DFT results

At the r2SCAN level, Ni3Sn4 (C2/m) (remark: not checked against measurements) shows a G/A (ballistic) across (001) of 0.490 ×10¹⁵ S/m², a G/A (ballistic) across (100) of 0.414 ×10¹⁵ S/m², a G/A (ballistic) across (010) of 0.627 ×10¹⁵ S/m², a G/A (ballistic) across (110) of 0.608 ×10¹⁵ S/m², a G/A (ballistic) across (101) of 0.432 ×10¹⁵ S/m² and a G/A (ballistic) across (011) of 0.607 ×10¹⁵ S/m².